Simulation summary

1. P at the fcc Cu Σ13 (431)[1̄11] symmetric tilt boundary, one solute atom per 0.98 nm²: RPBE (remark: only its sign in r2SCAN was checked against measurements) Rice-Wang embrittlement energy per solute atom, signed negative for embrittlers and positive for cohesion enhancers, solute not redistributed after cleavage -0.51 eV
2. Ir at the Σ9 (221)[1-10] symmetric tilt grain boundary in bcc Mo, one solute atom per 0.89 nm²: DFT-PBEsol (remark: only its sign in r2SCAN was checked against measurements) Rice-Wang ΔW_sep per solute, most favorable free-surface site on either side of the fracture (< 0 embrittling) 0.62 eV
3. Ge at the coincidence-site interface joining Mo(110) to TiN(001), one solute atom per 0.84 nm², matched at 12:10 surface cells, rotated by 26.2°, TiN strained by -1.9% and -4.1%: RPBE (remark: the same calculation in r2SCAN missed its lab check; an idealized interface, with no sites tried inside the TiN; the fracture surfaces are metastable) Rice-Wang change in cleavage work per impurity atom (negative when embrittling), impurity left on the TiN side of the cleaved interface 1.77 eV